Computed values

formula	symmetry	functional	minimum distance from Pt to its nearest neighbors [Å]	longest Pt–neighbour distance in the first coordination sphere [Å]
CoPtCu5	Cm	DFT (PBEsol)	2.548	2.611